DFT results

monoclinic Au$_2$Sb$_2$Sr$_3$ (space group C2/m, No. 12) | r²SCAN+rVV10 | EFG tensor eigenvalue V$_{zz}$ for Sb: 32.0 ×10²¹ V/m² | asymmetry parameter of the electric field gradient at Sb: 0.62 | Sb quadrupolar coupling constant C$_Q$ (absolute value): 420 MHz | highest Sb NQR frequency: 118 MHz
hexagonal CrGa$_2$Hf$_6$ (space group P$\bar{6}$2m, No. 189) | r²SCAN | N(E$_F$): 0.65 per eV per atom